DFT results

Task: estimate the PBEsol result for Ga3P2As (P3m1) (remark: without LO-TO splitting).
Answer: highest zone-center phonon frequency 366 cm-1

Task: estimate the PBEsol+DMFT result for VTi2SiC4 (P3m1) (-1.5% [11-20] uniaxial strain).
Answer: largest lasting moment of a d shell in the paramagnet 0.142 μB, largest instantaneous moment of a d shell 1.655 μB and mass enhancement of the quasiparticles 1.115